Crystal; Space group; Theory; Net moment [μB/atom]
Fe4CeB4; P42/n, no. 86; r²SCAN; 0.00
Mn3Cs4F10; I4/mmm, no. 139; r2SCAN+U; 0.00